According to PBE+D3(BJ), 2H-SnS2 [P-3m1] (P = 4.5 GPa) has a bulk modulus of 68 GPa. In experiments on SnS2 (berndtite, P-3m1), the bulk modulus is 29 GPa (single crystal, isothermal, linear P-V fit to 5 GPa, static compression).
According to DFT-PBEsol, NbWMo2 [Cmmm] has a bulk modulus of 265 GPa.